[TM] TiPtAu in P4/nmm, (100) surface, 10.1 Å film: work function = 4.36 eV
[PBEsol] Sn₂GeSiO₈ in Imm2, #44: formation energy = -1.91 eV per atom